Simulation summary

Q: What does DFT-r2SCAN give for an O atom (of a hydroxyl; neighbours Zn at 1.98 Å (which has 4 O), Zn at 2.12 Å (4 O), In at 2.57 Å (6 O); H at 0.973 Å; 0.97 Å from the defect) at interstitial H (charge -1; as a hydroxyl; nearest metals Zn at 2.5 Å, Zn at 2.5 Å, Zn at 2.7 Å, In at 2.9 Å and Zn at 3.1 Å) in amorphous In-Zn oxide (In:Zn = 1:2) (remark: such values missed their lab check; a learned potential made the glass; it may ionize in a larger cell; metals trap two of the electrons, and in HSE06 such forms are almost never as stable as charge +1; includes a lasting rearrangement of the glass)?
A: The electric quadrupole coupling constant C_Q of the O-17 nucleus is -6.12 MHz and the quadrupolar asymmetry is 0.54.